Pb4SSe2Te [No. 121] by GGA-PBEsol => theoretical smallest direct gap 0.446 eV
NaLiSc2S4 [No. 156], at 16 GPa by sX-LDA => theoretical smallest direct gap 2.914 eV